First-principles data

## trigonal NiBiIO6 (P-31c)
DFT-r2SCAN results
shear modulus: 63 GPa
Young's modulus: 165 GPa

## ThTi2O6 (C2/c)
DFT-r2SCAN results
shear modulus: 73 GPa
Young's modulus: 193 GPa